Simulation summary

r²SCAN+rVV10 predicts that Sb₂Se₂Te [P2₁/c] has a D_calc of 5.77 g/cm3, a formation energy ΔE_cp relative to the most competing phases of 28 meV atom⁻¹ and a cohesive energy of 2.89 eV per atom.
r2SCAN meta-GGA gives interstitial He in ThCu₄Au intermetallic [F4̄3m] a change in total magnetization of the cell upon insertion of one He atom of 0.00 Bohr magnetons.
HSE06 hybrid DFT predicts that As₄Ba₃Cu₆Mg₆P₈Sr₆ [C2/m] has a volume of 23.2 A^3/atom.
r2SCAN meta-GGA gives a neutral missing Ce atom in zircon-type cerium(IV) orthosilicate a net moment change per monovacancy (ΔM_vac) of 2 Bohr magnetons.